PbZnTe2 (space group No. 115) by PBEsol → mass density 6.119 g cm⁻³, average nearest-neighbour interatomic distance 2.765 Å, unit-cell edge length a 4.481 Å, lattice parameter c 7.132 Å, average distance from the Pb site to its 4 nearest neighbors 3.102 Å
Na2PO8Br (space group No. 143) by SevenNet-0 (machine-learned potential) → V/N 26 Å³ per atom
CuGaI4 (space group No. 82), biaxially strained by +0.75% in the (001) plane by HSEsol → calculated smallest direct gap 2.884 eV
Zr2SiN4 (space group No. 9) by SevenNet-0 (machine-learned potential) (remark: without LO-TO splitting) → maximum zone-center phonon frequency (no LO-TO splitting) 830 1/cm
BiSbTe3 (space group No. 160), +2.25% [1-100] uniaxial strain by PBE+D3(BJ) → V/N 33 Å³ per atom
Hf2Zr3Ti2N7 (space group No. 12), -3% [001] uniaxial strain by PBEsol → V/N 11 Å³ per atom
barium tritelluride (space group No. 113) by PET-OMat-S (machine-learned potential) → modulus of rigidity (Hill average) 15.90 GPa, isotropic Young's modulus in the Voigt–Reuss–Hill (VRH) scheme 40.55 GPa, C11 39.59 GPa, C12 28.68 GPa, C13 19.68 GPa, C33 55.72 GPa
CdHgTe2 (space group P3m1), +2% biaxial strain in the (0001) plane by TPSS → E_strained − E_unstrained 5.677 meV per atom, average in-plane stress (tensile positive) 1.228 GPa